{"compound": "AsSbSe2Te", "system": "nanosheet", "method": "HSE03", "ionisation energy [eV]": 5.47}
{"compound": "Zn2NI", "system": "sheet", "method": "LAK", "remark": "doubtful", "ionisation energy [eV]": 4.75}